Simulation summary

amorphous InGaZnO4 cooled from the melt at 270 K/ps, Zn atom (neighbours O at 1.89, 1.90, 1.95 and 2.27 Å; nearest metal Zn at 2.97 Å; 2.9 Å from the defect) at interstitial H (charge +1; as a hydroxyl; nearest metals Ga at 2.4 Å, Zn at 2.5 Å, Zn at 2.6 Å, In at 2.9 Å and Zn at 2.9 Å)
functional: HSE06 ΔSCF on r2SCAN geometries
remark: not checked against measurements; a learned potential made the glass; includes a lasting rearrangement of the glass; without the cell's charged background, about 0.2 eV higher per unit of positive charge
Zn 2p XPS binding energy shift vs. the mean over Zn atoms in the defect-free film: 0.20 eV